Computed values

gas-phase dissociation GeCl3(OMe)⁺ → GeCl3 + OCH3⁺ (rearranged) / ωB97M-V//ωB97X-D3(BJ) (remark: not checked against measurements) / dissociation energy at 0 K 0.49 eV
NH₂ neutral loss (SnCl(NH₂)₃⁻ → SnCl(NH₂)₂⁻, gas phase) / ωB97M-V//ωB97X-D3(BJ) (remark: not checked against measurements) / dissociation energy at 0 K 1.13 eV